Calculated properties

Within DFT-PBE, a (101) slab of SrCo2As2 (strontium cobalt arsenide) (space group I4/mmm, tetragonal) (3.8 Å thick layer) is found to have a largest atomic spin magnetic moment of 0.859 Bohr magnetons.

The (010) surface of SnGe2N4 (space group P21/m) (6.4 Å film) was studied in PBE0@PBE, where its ionisation energy equals 7.18 eV.

Within RPBE, a (0001) slab of hcp Ru (12.9 Å thick layer) is found to have an E_surf of 2.39 J/m2.

A C-for-B substitution (next to 2 B) in CoNiB2 (cobalt nickel boride) (space group Amm2, orthorhombic) (12.5% C-doped) was studied in DFT-PBE (remark: doubtful: the average over energy may be far from the value at the Fermi level itself, and can even change the other way), where its DOS within ~0.4 eV of EF equals 0.476 states/eV per atom.

Within DFT-PBE, a (11-20) slab of intermetallic IrCo2 (space group P-3m1, trigonal) (5.3 Å thick layer) is found to have an E_surf of 2.45 J/m2.

Within DFT-PBE, a (100) slab of intermetallic ScAu2 (space group I4/mmm, tetragonal) (3.5 Å thick layer) is found to have a DOS within ~0.2 eV of EF of 0.801 states/eV per atom.

In4Al2Ga2S3Se5 (space group Pm) was studied in PBE+D3(BJ), where its hole eff. mass (directional harmonic avg.) equals 0.274 m_e and its E_mix (ref. In4Ga4S3Se5 and In4Al4S3Se5, both Pm) equals -12.76 meV/atom.

Within DFT (LDA), a C-for-N substitution (site 3 of 6) in Y4InAlN6 (yttrium indium aluminum nitride) (space group P3m1, trigonal) (16.7% C-doped) (remark: doubtful: the moment doesn't fit the electron count, so bands are partly filled on this k-mesh) is found to have a total magnetization of the cell of 0.668 Bohr magnetons and a largest atomic spin magnetic moment of 0.170 Bohr magnetons.

Neutral Li at an interstitial site in B5P3As2 (space group R3m, rhombohedral) (40 atoms per supercell, pure elements as reference) was studied in DFT-PBEsol, where its formation energy equals 1.45 eV.

Within PBE+D3(BJ), a (001) slab of Hg2P3Cl (space group C2/c, monoclinic) (15.0 Å thick layer) (remark: doubtful: a missing or small moment may come from starting with too little spin, or none) is found to have an E_vac − EF of 5.07 eV.

Within DFT-PBE, a neutral Al vacancy in La2FeAlO6 (space group R-3) (40-atom cell, from the pure elements) (remark: not the ground state) is found to have a formation energy of 6.03 eV.

In3PAsSb (space group C2, monoclinic) was studied in hybrid DFT (HSE06), where its computed VBM–CBM gap equals 0.47 eV.

Within rev-vdW-DF2, a S-for-Cl substitution in Fe2AsCl (space group P4mm, tetragonal) (25% S-doped) is found to have a DOS within ~0.4 eV of EF of 0.635 states/eV per atom, a spin polarization P close to the Fermi level of -9.54 %, a total magnetization of the cell of 15.64 Bohr magnetons and a largest atomic spin magnetic moment of 2.209 Bohr magnetons.

Within DFT-PBEsol, the (110) surface of CdO (space group F-43m) (10.8 Å film) is found to have an E_vac − E_CBM of 5.36 eV.

Within RPBE, a (001) slab of intermetallic IrCo (space group C2/m, monoclinic) (12.9 Å thick layer) (remark: doubtful: it includes the strain energy of another functional's geometry) is found to have an E_surf of 2.91 J/m2.

Within DFT (r2SCAN), a Ga-for-Si substitution in CaGeSi (space group Cm, monoclinic) (1/12 substitution) is found to have a DOS within ~0.4 eV of EF of 0.111 states/eV per atom.

Within WC, a thin film exposing the (110) face of GaN (gallium nitride) (approximately 8 Å thick, with In on the outermost Ga sites) (remark: doubtful: the gap is so narrow that the bands may be crossed or inverted) is found to have a computed Eg (direct) of 0.084 eV.

A (100) slab of intermetallic Fe3PtNi2 (space group C2/m, monoclinic) (15.3 Å thick layer) was studied in DFT-PBEsol, where its E_surf equals 2.59 J/m2.

An Al-for-In substitution in intermetallic InAu2Bi (space group P-6m2, hexagonal) (1/8 substitution) was studied in DFT (r2SCAN), where its lattice parameter a equals 4.432 Å, its length of lattice vector c equals 5.622 Å, its average distance from the impurity site to the 6 nearest atoms equals 2.747 Å and its relative variation of the volume per atom equals -0.924 %.

A vanadium-for-Si substitution (site 2 of 5) in Si5CGe4 (space group R3m, rhombohedral) (1/15 substitution) was studied in DFT-PBEsol, where its lattice parameter a equals 3.740 Å, its length of lattice vector c equals 47.10 Å, its average distance from the impurity site to the 4 nearest atoms equals 2.390 Å and its relative variation of the volume per atom equals 0.190 %.

Within DFT-PBE, a (100) slab of intermetallic TiW2 (space group Fmmm, orthorhombic) (9.5 Å thick layer) is found to have an E_surf of 3.08 J/m2.

Within DFT (LDA), a (11-20) slab of Zn2SSe (space group P3m1, trigonal) (7.8 Å thick layer) is found to have an E_vac − E_CBM of 3.91 eV.

Hf4C3N (space group Pm-3m, cubic) was studied in DFT-PBEsol, where its DOS within ~0.4 eV of EF equals 0.179 states/eV per atom.

Within r2SCAN+D4, InGaAs2 (indium gallium arsenide) (space group P3m1, trigonal) (remark: doubtful: it includes the strain energy of another functional's geometry) is found to have an enthalpy of formation of -0.35 eV per atom.

A (010) slab of MgZnO2 (magnesium zinc oxide) (space group C2/m, monoclinic) (7.6 Å thick layer) was studied in DFT-PBEsol, where its ionisation energy equals 4.88 eV.

Within RPBE, Ge4HfSn2SiO16 (space group P1, triclinic) (remark: doubtful: it includes the strain energy of another functional's geometry) is found to have an enthalpy of formation of -1.77 eV per atom.

The (111) surface of Ta (space group Im-3m) (9.6 Å film) was studied in DFT (LDA), where its E_vac − EF equals 4.16 eV. Experiment gives the (111) surface of Ta (Im-3m) a work function of 4 eV (bcc, single crystal, (111) face, thermionic emission).

A (100) slab of ZrGeO4 (space group C2/m, monoclinic) (16.9 Å thick layer) was studied in DFT-PBEsol, where its computed VBM–CBM gap equals 3.40 eV.

Within DFT-PBE, the (110) surface of zinc-blende NbN (space group F-43m) (11.8 Å film) is found to have a DOS within ~0.2 eV of EF of 0.539 states/eV per atom.

Within DFT-PBEsol, InAlNSb (space group P3m1, trigonal) is found to have a compression modulus of 71 GPa.

A (10-10) slab of wurtzite ZnSe (space group P6_3mc, hexagonal) (6.9 Å thick layer) was studied in PET-OMat-S (machine-learned potential), where its E_surf equals 0.26 J/m2. In experiments on ZnSe (F-43m), the surface energy is 0.6 J/m² ((110) face, fracture energy, fracture experiments).

A (010) slab of FeNiB2 (iron nickel boride) (space group Pmn2_1, orthorhombic) (10.2 Å thick layer) was studied in DFT-PBEsol (remark: doubtful), where its ⟨dNN⟩ equals 1.938 Å, its slab thickness between the outermost nuclei equals 9.055 Å and its shortest nearest-neighbor distance equals 1.808 Å.